First-principles data

When Hf2C (Fd-3m, no. 227) (no spin) is calculated with r²SCAN, the E_f is -0.8 eV per atom. We ran r²SCAN on stannite-type ZnCu2SiSe4 and found that its elastic shear modulus is 31 GPa and its E is 82 GPa.